Simulation summary

[DFT (r2SCAN)] RuAl (ruthenium monoaluminide) (Pm-3m), Ru-site Fe at the (110) generalized stacking fault, at the energy maximum along the [001] slip path, (remark: this method probably overstates the magnetism): Bader charge of Fe at the site nearest the fault plane = -0.30 e, d_NN(Fe), site closest to fault plane = 2.447 Å, iron Bader net charge away from the fault (bulk-like site) = -0.13 e, nearest-neighbor distance of Fe far from the fault = 2.671 Å
[r²SCAN+rVV10] Sr and Sn co-doped wurtzite GaN (4.17% and 4.17% of cation sites, respectively), stress-free, one quasi-random Ga44Sr2Sn2N48 cell: calculated density = 6.109 g/cm3, effective polar phonon frequency (⊥ c) = 535 cm-1, effective frequency of polar phonons polarised along c = 505 cm-1
[RPBE on r²SCAN geometries] (0001) intrinsic I2 fault in a disordered hcp Ru0.833Ir0.167 solid solution, without segregation (remark: the same calculation in r2SCAN missed its lab check): areal fault energy = 510 mJ/m²
[HSE06//r²SCAN+rVV10] initially unpassivated, dimerized germanium (100) in the buckled p(2×2) structure, after adsorbing 4.7 hydrogen atoms per nm², removal of one surface atom as GeH4(g), 1.28 nm² cell (remark: not checked against measurements; an upper bound): lowest removal energy found among the sites, with any ligands supplied by the surface = 4.19 eV
[RPBE on r²SCAN+rVV10 geometries] one Nb atom on free-standing pristine monolayer h-BN (remark: the same calculation in r2SCAN+rVV10 missed its lab check): maximum binding energy over all sites, relative to the free atom (positive = bound) = 0.47 eV, transition-state energy for penetration relative to the free atom = 3.81 eV
[HSE06 ΔSCF on r²SCAN+rVV10 geometries] bare AlN(10-10), N atom (in C4H13N2Si; bonded to 2 C and Si) of reacted SiH(NMe2)3 (split into C4H13N2Si (on Al and N) and C2H6N (on Al)), coverage 1.08 per nm² (remark: not checked against measurements; other products may be lower): N 1s core-level shift relative to N bonded to 2 C and Si in gas-phase SiH(NMe2)3 = -0.27 eV
[DFT (r2SCAN)] amorphous phase of InGaZnO4 (270 K/ps quench), In atom (bonded to 6 O; 2.21 Å from the defect) at an O vacancy holding one H (charge +1; as H on metal; the missing O was bonded to 1 In and 2 Zn; nearest metals Zn at 1.8 Å, In at 2.2 Å, Zn at 2.3 Å, In at 2.8 Å and Ga at 3.1 Å) (remark: not checked against measurements; a learned potential made the glass; includes a lasting rearrangement of the glass; without the cell's charged background, about 0.2 eV higher per unit of positive charge; with the core hole its sign may differ): initial-state chemical shift of the In 1s binding energy from its mean in the defect-free film = 0.51 eV, ΔE_B(In 1s, initial state) with respect to the same site in the defect-free cell = 0.56 eV
[HISS] Al on Ga's site with added F near the interface of amorphous SiO2 on amorphous InGaZnO4 (model 2), 2.3 Å into the amorphous InGaZnO4 from interface 1 (remark: one site in one model; a metastable level in HSE06; the glass itself may hold the carrier; the passivant doesn't stay bonded at the defect; the same calculation in HSE06 missed its lab check): (0/-1) charge transition level above the VBM of amorphous InGaZnO4 = 0.79 eV
[HSE06 on r²SCAN+rVV10 geometries] 5-layer stack of BN in Ab Bc Ab Ba Cb stacking, sites lettered from the bottom, anions in capitals (remark: not checked against measurements): E_CBM(M) − E_vac (top side) = -1.130 eV, layer-resolved CBM weight (layer 1, numbered bottom to top) = 3 %, layer-resolved CBM weight (layer 2, numbered bottom to top) = 25 %, layer-resolved CBM weight (layer 3, numbered bottom to top) = 37 %, layer-resolved CBM weight (layer 4, numbered bottom to top) = 27 %, layer-resolved CBM weight (layer 5, numbered bottom to top) = 8 %
[r²SCAN + transition-state theory] hydrogen interstitial (H_i) in amorphous Ga-Zn oxide with Ga:Zn = 2:1, 168-atom sample no. 3 (remark: a learned potential made the glass; the activation energy is too high, to judge by measurements): lg(D / cm² s⁻¹) at 100 °C for q = +1 = -18.5, lg(D / cm² s⁻¹) at 200 °C for q = +1 = -14.9, lg(D / cm² s⁻¹) at 300 °C for q = +1 = -12.6, lg(D / cm² s⁻¹) at 400 °C for q = +1 = -11.0
[transition-state theory on ωB97M-V//r²SCAN+rVV10] amorphous Al2O3 with 7.2 OH/nm², reaction [C6H5N]H* + Mo(NtBu)2(NMe2)2 → [C6H5N]Mo(NtBu)2(NMe2)* + HNMe2 (Mo(NtBu)2(NMe2)2 = bis(tert-butylimido)bis(dimethylamido)molybdenum) at a full inhibitor layer of aniline (bound by aniline + OH* → C6H6N* + H2O; 4.5 per nm²), less one molecule per cell,, 1.11 nm² cell, gas at 10 Pa (remark: not checked against measurements; crowded by its periodic images; one patch of a glass that a learned potential made; the slab has a lower form; with estimated vibrations): Arrhenius activation energy at 250 °C, relative to the adsorbed state = 2.40 eV, log10 of the first-order rate constant for reaction of the adsorbed species, in s⁻¹, at 250 °C = -12.9
[transition-state theory on r²SCAN+rVV10] bare Mo(110) slab, MoO2Cl2 adsorbed on a full inhibitor layer of acetic acid (bound by AcOH → C2H3O* + O* + ½ H2; 3.9 per nm²), 1.54 nm² cell (remark: not checked against measurements; with estimated vibrations): Arrhenius activation energy E_a,des for desorption of the intact molecule, T = 400 °C = 2.02 eV, log₁₀ of the Arrhenius prefactor for desorption of the intact molecule, in s⁻¹, at 400 °C = 18.2, common logarithm of k_des in s⁻¹ for the molecularly adsorbed species leaving intact at 250 °C = -1.3, common logarithm of k_des in s⁻¹ for the molecularly adsorbed species leaving intact at 400 °C = 3.0, common logarithm of k_des in s⁻¹ for the molecularly adsorbed species leaving intact at 550 °C = 5.8
[r²SCAN + SOC + Boltzmann transport with a constant mean free path] SrZnSb2 (Pnma), r2SCAN structure, axes b < c < a (remark: the same calculation in r2SCAN missed its lab check; without dispersion, so weakly bound layers or chains may lie too far apart; its Fermi surface is small, so slight doping could change this greatly): apparent carrier concentration from the magnitude of the mean Hall coefficient at 295 K = 0.0258 ×10²² cm⁻³, Hall mobility at 295 K divided by the mean free path in nm = 5.12 cm²/(V s)
[HSE06 + transition-state theory with r²SCAN prefactors] oxygen vacancy (V_O) in amorphous indium zinc oxide with In:Zn = 2:1, 168-atom sample no. 4 (remark: a learned potential made the glass; not checked against measurements): effective activation energy of defect diffusion, charge state +2, 100 to 400 °C = 1.16 eV, log10 of the diffusion pre-exponential factor D_0 in cm²/s, charge state +2, 100 to 400 °C = -1.0
[ωB97M-V//r²SCAN+rVV10] β-Si3N4(0001) with 6.0 OH and 6.0 NH per nm², reaction O-H* + MoO2Br2 → O-MoO2Br* + HBr, 1.50 nm² cell (remark: not checked against measurements; the slab has a lower form): ΔE_r for forming the adsorbed products from the non-interacting reactants = -0.21 eV, ΔE_rxn (separated reactants → separated products) = -0.03 eV, energy required to desorb the gaseous product = 0.18 eV
[PBE0-D3(BJ)/SMD//B3LYP-D4] H3PO4-promoted Si–O bond cleavage by water in the zirconium silicate cluster Si(OH)3-OZr(OH)3 in aqueous solution, 3 further explicit waters, etchant at 1 mol/L, associative path (remark: this method missed its lab check; in ωB97M-V/SMD it lies below a neighboring minimum, so is no barrier from that side; includes the metal's uptake of water; the metal may hold too few waters; forms with a further bridge, which can be much lower, were left out): G(TS2) − G(separated reactants) for H transfer at 25 °C = 12.7 kJ mol⁻¹
[DFT (r2SCAN)] amorphous In-Ga-Zn-O (In:Ga:Zn = 1:4:1), Ga atom (bonded to 4 O; 2.88 Å from the defect) at an O vacancy (charge +2; the missing O was bonded to 3 Ga; nearest metals Ga at 2.0 Å, Ga at 2.1 Å, Ga at 2.2 Å, Ga at 2.9 Å and Ga at 3.5 Å) (remark: not checked against measurements; a learned potential made the glass; includes a lasting rearrangement of the glass; without the cell's charged background, about 0.2 eV higher per unit of positive charge; with the core hole its sign may differ): initial-state chemical shift of the Ga 1s binding energy from its mean in the defect-free film = -0.21 eV, ΔE_B(Ga 1s, initial state) with respect to the same site in the defect-free cell = 0.14 eV
[DFT (r2SCAN)] amorphous In-Ga-Zn oxide (In:Ga:Zn = 5:1:3), O atom (bonded to 3 In and 1 Zn; 3.74 Å from the defect) at an O vacancy (charge +2; the missing O was bonded to 2 In and 2 Zn; nearest metals Zn at 2.3 Å, In at 2.6 Å, Zn at 2.8 Å, In at 2.8 Å and Ga at 3.1 Å) (remark: not checked against measurements; a learned potential made the glass; includes a lasting rearrangement of the glass; without the cell's charged background, about 0.2 eV higher per unit of positive charge; with the core hole its sign may differ): initial-state chemical shift of the O 1s binding energy from its mean in the defect-free film = 0.54 eV, ΔE_B(O 1s, initial state) with respect to the same site in the defect-free cell = 0.12 eV
[r²SCAN ΔSCF on r²SCAN+rVV10 geometries] bare C54-phase TiSi2(001), surface Ti atom (bonded to 7 Si, and to F of the adsorbate; level with the adsorbate-free surface's top heavy atom) beside intact adsorbed SiF4, coverage 0.64 per nm² (remark: its lab check passed, but had no case like this; the thin slab distorts; the surface is metastable, as it has a lower form; a bond of the surface opens): Ti 2p3/2 core-level shift with respect to the substrate line = 0.77 eV, Ti 2p3/2 core-level shift excluding final-state screening, relative to the same line of the substrate = 1.15 eV, core-hole screening contribution to the Ti 2p3/2 BE shift relative to the substrate signal = -0.38 eV
[DFT (r2SCAN)] gadolinium-doped wurtzite AlN (16.7% of cation sites), (0001) film at +2% biaxial strain, one quasi-random Al40Gd8N48 cell (remark: not checked against measurements): unit-cell parameter a = 3.297 Å, cell length c = 5.037 Å
[r²SCAN+rVV10] bare (110) face of NiAl, HfCl4 adsorbed, 0.92 nm² cell: minimum Hf(molecule)–Ni(surface) distance = 2.38 Å, minimum Cl(molecule)–Al(surface) distance = 2.58 Å, minimum Hf(molecule)–Al(surface) distance = 3.25 Å, largest relative Hf–Cl bond length change (elongation) in the adsorbed molecule = 7 %, net molecular charge in the adsorbed state (Bader partitioning) = -0.82 e
[LAK on r²SCAN geometries] amorphous In-Ga-Zn-O (In:Ga:Zn = 1:1:2), Zn atom (bonded to 4 O; 3.71 Å from the defect) at an O vacancy holding one H (charge +1; as H on metal; the missing O was bonded to 1 Ga and 2 Zn; nearest metals Zn at 1.7 Å, Zn at 1.8 Å, Ga at 2.6 Å, Zn at 3.1 Å and Ga at 3.2 Å) (remark: such values missed their lab check; a learned potential made the glass): ⁶⁷Zn NMR quadrupolar coupling parameter C_Q = 29.1 MHz
[r²SCAN-D4//ωB97X-D3(BJ)] the gas-phase dissociative ionization e⁻ + Al(OiPr)2 → Al(OiPr)⁺ + OiPr + 2 e⁻ (remark: not checked against measurements): 0 K thermochemical threshold energy = 11.20 eV
[rev-vdW-DF2 on r²SCAN+rVV10 geometries] a-GeS2, reaction Ge-S + H2O → Ge-OH + H-S of one molecule with one Ge-S bond, at one 2.23 Å bond picked as typical, with the attacked Ge bonded to 4 S, and the leaving S to 2 Ge at an angle of 109° to the bond (remark: not checked against measurements; a learned potential made the glass; other bonds change too): initial-state energy (molecule next to the bond) referenced to the free gas and the bare glass = -0.19 eV
[detailed balance with unit sticking on RPBE//rev-vdW-DF2] RuF3* on mixed Ru/Si-terminated RuSi(110) (CsCl structure) (remark: the same calculation in rev-vdW-DF2 missed its lab check on binding energies): log10(k_des/s⁻¹) at 200 °C = -8.3, log10(k_des/s⁻¹) at 300 °C = -3.4, log10(k_des/s⁻¹) at 400 °C = -0.1
[r²SCAN molecular dynamics] free sheet of graphene, one impact of a neutral 35 eV Ar atom, incident along the normal, on a line that passes 1.10 Å from C at the top and 1.11 Å from C at the top, slab at 0 K, depths below the host's highest atom, negative above it (remark: one trajectory, not a mean): projectile depth d(t = 1 fs) = -3.22 Å, projectile depth d(t = 6 fs) = -2.57 Å, projectile depth d(t = 11.1 fs) = -1.92 Å, projectile depth d(t = 16.7 fs) = -1.29 Å, projectile depth d(t = 19.5 fs) = -1.04 Å, projectile depth d(t = 27.1 fs) = -0.63 Å
[DFT-PBEsol] PdScSn (P-62c), r2SCAN structure: ballistic conductance per unit area across the (0001) plane = 0.283 ×10¹⁵ S/m², ballistic conductance per unit area across the (10-10) plane = 0.119 ×10¹⁵ S/m², ballistic conductance per unit area across the (11-20) plane = 0.118 ×10¹⁵ S/m², ballistic conductance per unit area across the (10-11) plane = 0.214 ×10¹⁵ S/m²
[HSE06-D3//r²SCAN+rVV10] N2H4 adsorbed on α-cristobalite SiO2(101) with 2.4 OSiMe3 and 2.4 OH per nm², coverage 0.61 per nm², intact (remark: not checked against measurements; one of several forms of this termination): binding energy to the surface (negative if bound) = -0.85 eV
[HSE06 on r²SCAN geometries] amorphous In-Ga-Zn-O (In:Ga:Zn = 10:1:1), O atom (bonded to 3 In and 1 Zn; 2.86 Å from the defect) at an O vacancy holding one H (charge -1; as H on metal; the missing O was bonded to 3 In and 1 Zn; nearest metals In at 1.7 Å, In at 2.0 Å, In at 2.3 Å, In at 3.5 Å and In at 3.9 Å) (remark: such values missed their lab check; a learned potential made the glass; it may ionize in a larger cell; metals trap two of the electrons, and in HSE06 such forms are almost never as stable as charge +1): nuclear quadrupole coupling constant C_Q of ¹⁷O = 2.35 MHz
[optB88-vdW//rev-vdW-DF2] reaction IrCp(CO)2* + H* → Ir(CO)2* + CpH* on Ir(211) (remark: the same calculation in rev-vdW-DF2 missed its lab check; a pose with a barely broken bond is lower; the saddle is only one stage's, and another may be higher; DFT didn't follow the whole path): activation energy E_a (reference: reactants adsorbed separately) = 0.90 eV
[B2GP-PLYP-D3(BJ)//ωB97X-D3(BJ)] dissociative ionization of gaseous Mo(CO)5(PH3) to Mo(CO)4(PH3)⁺ + CO + 2e⁻ by electron impact (remark: not checked against measurements): 0 K thermochemical threshold energy = 9.64 eV
[HSE06 on r²SCAN+rVV10 geometries] wurtzite AlN:Sc with 25% cation substitution and Sc columns running along the c axis, stress-free, Al36Sc12N48 cell, lowest unconstrained path found for polarization reversal in 48 formula units: calculated bandgap energy (at the transition state) = 4.0 eV